Simulation summary

Within PET-MAD-S 1.6 (machine-learned potential), trigonal PdPt₂F₉ (palladium platinum fluoride) [No. 150] is found to have a volume per atom of 14 Å³ per atom.
cubic MgFe₂ intermetallic [No. 227] was studied in GGA-PBEsol, where its average DOS within approximately ±0.4 eV of the Fermi level equals 0.982 states/eV per atom, its spin polarization near the Fermi level equals -17.30 % and its largest local spin magnetic moment μ_spin equals 1.652 μ_B.
Within HSE, the W(Zr) defect (site 2 of 3) in trigonal ordered Hf₀.₆₂₅Zr₀.₃₇₅C [No. 156] (1 in 9) (remark: doubtful: it includes the strain energy of another functional's geometry) is found to have a ΔE_sub of 2.3 eV.
The (100) surface of ZnIn2SnSb4 [I-42m] (16.0 Å film) was studied in r²SCAN, where its surface energy γ equals 0.7 J/m^2.